Simulation summary

At the B3LYP-D4/C-PCM with 12 explicit outer waters level, [Hg(C$_{2}$H$_{7}$NO)(OH)]+ in aqueous media (T-shaped, singlet, ligand bound by 1 alcohol OH and 1 amine N, protonated at coordinated alcohol O; ligand, in any protonation state: ethanolamine) shows a mean coordination bond length ⟨Hg–N(amine)⟩ of 2.096 Å, a mean Hg–OH(alcohol) bond length of 2.742 Å, a mean bond length ⟨Hg–OH⟩ of 2.022 Å, a total number of HBs donated to the outer solvating waters of 3 and a no. of H-bonds accepted from outer H₂O of 3.